## WSrBa2O6 in C2/m
r2SCAN results
remark: doubtful: the cell and its end members may not have kept one structure
E_mix (ref. Ba3WO6 and Sr3WO6, both C2/m): -65.57 meV/atom